First-principles data

When Rb2NaGaF6:Cr³⁺ is calculated with embedded-cluster CASCI(3,5) on r2SCAN orbitals, the ⁴A_2 → ²E transition energy is 1.969 eV, the Stokes shift of the ⁴T_2 band is 0.345 eV and the hν_em is 1.377 eV.
When Rb2NaAlF6:Cr³⁺ is calculated with our DFT code and PySCF (periodic CASCI), the ⁴A_2 → ²E transition energy is 1.953 eV, the E_abs(⁴A_2 → ⁴T_2) is 1.858 eV and the hν_em is 1.462 eV.
When Cs₂LiInF₆:Cr3+ (3 GPa) is calculated with VASP and PySCF (embedded CASSCF), the ⁴A_2 → ²E transition energy is 2.441 eV, the E_abs(⁴A_2 → ⁴T_2) is 1.763 eV and the hν_em is 1.402 eV.
When K2NaScF6:Cr³⁺ is calculated with embedded-cluster CASCI(3,5) on r2SCAN orbitals, the ⁴A_2 → ²E transition energy is 1.965 eV, the Stokes shift of the ⁴T_2 band is 0.346 eV and the hν_em is 1.418 eV.